| Compound | Symmetry | System | Method | d_min(P–S), q = +3 [Å] | d_min(P–S), q = +1 [Å] | d_min(P–S), q = -1 [Å] |
|---|---|---|---|---|---|---|
| Ge4SeS3 | P-1, #2 | P_i defect, atomically ordered alloy | HSE06 hybrid DFT | 2.10 | 2.08 | 2.04 |